DFT results

Crystal & Space group & Case & Theory & Remark & Result \\
\hline
amorphous In-Ga mixed oxide with a molar In-to-Ga ratio of 1:2 & - & Ga atom (bonded to 4 O; 3.99 Å from the defect) at interstitial H (charge -1; as a hydroxyl; nearest metals Ga at 2.4 Å, In at 2.6 Å, Ga at 2.7 Å, Ga at 2.8 Å and Ga at 3.1 Å) & DFT (r2SCAN) & not checked against measurements; a learned potential made the glass; metals trap two of the electrons, and in HSE06 such forms are almost never as stable as charge +1; includes a lasting rearrangement of the glass; without the cell's charged background, about 0.2 eV higher per unit of positive charge; with the core hole its sign may differ & initial-state Ga 1s binding-energy shift (relative to its element's mean in the defect-free film) 0.20 eV; initial-state Ga 1s binding-energy shift (relative to the same atom without the defect) 0.05 eV \\
α-cristobalite SiO$_{2}$(101) surface with 4.9 single silanol groups per nm² & - & band of the O-H stretch of weakly hydrogen-bonded OH bonded to Si (one mode per cell) at the reacting site after the step Zn-O-H* + Hf(NMe2)4 → Zn-O-Hf(NMe2)3* + HNMe2 (earlier: ZnMe2 binds at O-H and loses Me as CH4, then H2O replaces the grafted group's Me with OH, releasing CH4), 1.6 nm² per periodic cell & r²SCAN+rVV10 & the product may have lower forms & mean length of the stretching bonds 0.972 Å; Cartesian force constant between the bond's two atoms (along the bond) 45.5 eV/Å²; hydrogen-bond length from H to O 2.21 Å \\
gaseous PtCCl2O in the saturated vapor over solid Pt2(CO)2Cl4 & - & molecular crystal, space group P42/m, Z = 2 in the primitive cell & r²SCAN+rVV10//rev-vdW-DF2 & the same calculation in rev-vdW-DF2 missed its lab check on differences between like compounds; melting and decomposition are ignored & mole fraction (at the temperature where the vapor pressure is 1 Torr) 2.3e-14 \\
θ-TaN(0001), with a full layer of NH in the places of the next N & - & surface N atom (bonded to H and 3 Ta, and to Hf of the adsorbate; 0.1 Å above the adsorbate-free surface's top heavy atom; one of 2 alike) beside the adsorbed product of the step N-H* + Hf(NMe2)4 → N-Hf(NMe2)3* + HNMe2, areal coverage of 1.12 per square nanometer & PBEsol ΔSCF on r²SCAN+rVV10 geometries & its lab check passed, but had no case like this; an idealized termination; the program warned about the relaxation's electronic state; the slab is probably too thin, so it may be 0.4 eV off; the product may have lower forms & core-level N 1s binding energy (from the Fermi level, calibrated to one measured line) 397.10 eV; core-level N 1s binding-energy shift (relative to the substrate's own line) -1.12 eV \\
Ge(111), each top Ge atom capped by one H, after adsorption of 3.2 H nm⁻² & - & 1.25 nm² slab cell & r²SCAN+rVV10 & a rebuilt layer, which a real surface needn't reach; from a provisional projection & mean ICOHP of the intact back bonds to Ge before the modification (surface Ge bonded to 1 H of the added atoms) -5.30 eV; mean ICOHP of the intact back bonds to Ge after the modification (surface Ge bonded to 1 H of the added atoms) -5.41 eV \\
Ru & P63/mmc & cleavage through a sheet of Au on Ru sites in the (0001) plane, 3.95 Au per nm² or 1 per 4 primitive cells of the plane, neutral cell, cut between atomic planes 2.13 Å apart, with Au in the crystal before cleaving & DFT (r2SCAN) & - & Bader charge of Au -0.48 e; shortest Au-Ru distance 2.704 Å; expansion normal to the sheet 0.04 Å \\
amorphous Ga-Zn oxide (Ga:Zn = 1:2) & - & Ga atom (bonded to 4 O at 1.80 to 1.92 Å), defect-free, quenched sample 3 & LAK on r²SCAN geometries & such values missed their lab check; a learned potential made the glass & quadrupole coupling C_Q of ⁷¹Ga 18.5 MHz \\
oxygen vacancy near the HfO$_{2}$/GaN(0001) interface & - & 0.8 Å into amorphous HfO$_{2}$ from interface 1 (Ga face, (0001), of GaN), site bonded to 1 Ga + 2 Hf & hybrid DFT (HSE06) & one site in one model; one charge is only metastable; this method missed its lab check; includes rebonding & vertical level above valence band of GaN (charge -2 to -1) 3.58 eV; relaxation energy after the vertical transition (charge -2 to -1) 0.66 eV; mass-weighted displacement ΔQ between the charge states (-1/-2) 6.6 amu^½ Å \\
Si-O bond cleavage in Si(OH)$_{3}$-OH by H$_{3}$PO$_{4}$ in aqueous solution & - & 6 extra explicit H2O, [etchant] = 1 M, associative alternative to the lowest pathway found & LC-ωPBE-D3(BJ)/SMD//B3LYP-D4 & this method missed its lab check & Gibbs energy barrier at 25 °C (largest rise from the reactants or any minimum reached first) 68.3 kJ/mol \\
RuAl & Pm-3m, no. 221 & vacancy-mediated migration of chromium, on the Ru sublattice, in a pair with one Ru vacancy & PBEsol on r²SCAN geometries & the same calculation in r2SCAN missed its lab check; an upper bound & activation energy of diffusion at a fixed vacancy concentration 2.24 eV \\
surface reaction Pt(cyclo[C(CH$_{2}$)CHCHCHCH])(CH$_{3}$)$_{3}$_ads → Pt(CH$_{3}$)$_{3}$_ads + cyclo[C(CH$_{2}$)CHCHCHCH]_ads on Pt(111) & - & - & harmonic transition-state theory on r²SCAN+rVV10//rev-vdW-DF2 & the same calculation in rev-vdW-DF2 missed its lab check on barriers & log10 of the backward rate constant in s⁻¹ (300 °C, per site at unit coverages) -1.5 \\
substitutional Pb solute at the (221)[1-10] Σ9 symmetric tilt grain boundary of fcc Al & - & one Pb atom per 0.48 nm² of GB area, tension normal to the GB at 0 K, lateral lattice parameters fixed, 80-site bicrystal, minimum width 5.6 Å, GB spacing 14 Å, strain relative to the length of the clean bicrystal & DFT (r2SCAN) & - & distance between the Al-Al neighbours that the load stretches most (at 0% strain) 2.76 Å; radius of the largest void, to the nearest nucleus (at 0% strain) 2.3 Å \\
amorphous oxide with a metal composition of In:Ga:Zn = 3:2:1 & - & Zn atom (bonded to 4 O; to 5 O without the defect; 2.37 Å from the defect) at interstitial H (charge -1; as a hydroxyl; nearest metals Zn at 2.4 Å, Ga at 2.4 Å, Ga at 2.5 Å, Ga at 2.7 Å and In at 2.9 Å) & HSE06 on r²SCAN geometries & such values missed their lab check; a learned potential made the glass; metals trap two of the electrons, and in HSE06 such forms are almost never as stable as charge +1; includes a lasting rearrangement of the glass & quadrupole coupling C_Q of ⁶⁷Zn -25.7 MHz \\
two-layer HfSSe on ZrS$_{2}$ heterostructure in the AbC BaC stacking, with S-Hf-Se sequence from the bottom in the top layer & - & stacking sequence read from the bottom up, capital letters denote anions, lattice-matched by strain & HSE06 on r²SCAN+rVV10 geometries & not checked against measurements & valence band maximum relative to the vacuum above (at Γ) -6.365 eV; share of the valence band maximum on layer 1 from the bottom 0.00 %; share of the valence band maximum on layer 2 from the bottom 100 %; conduction band minimum relative to the vacuum above (at M) -5.131 eV; share of the conduction band minimum on layer 1 from the bottom 97 %; share of the conduction band minimum on layer 2 from the bottom 3 % \\
ordered Hf$_{0.5}$Zr$_{0.5}$O$_{2}$ & Pc, no. 7 & hydrogen interstitial next to substitutional titanium on the hafnium site, polar orthorhombic phase, Hf and Zr in alternate (001) planes, charge -3, spin 1, about C1 symmetry, nucleus: Ti with 7 O at 2.18 to 2.42 Å, part of the defect and with the most spin & DD-PBE0 on HSE06 geometries & transition-metal guests' couplings missed their lab check; the orbital term is left out, and may be large & axial ⁴⁷Ti hyperfine coupling b (A∥ = a + 2b) -2.00 MHz \\
ordered Ga$_{0.25}$Al$_{0.75}$P & P-43m, no. 215 & substitutional barium on the gallium site, ordered phase of the alloy & DD-RSH-CAM & this method missed its lab check on levels & zero phonon line (electron capture at charge 0) 1.37 eV; relaxation energy (electron capture at charge 0) 0.29 eV; mean phonon energy (electron capture at charge 0) 26 meV; classical barrier to nonradiative capture (electron capture at charge 0) 1.00 eV; emission peak if radiative (electron capture at charge 0) 1.08 eV; emission width at 300 K (electron capture at charge 0) 0.30 eV \\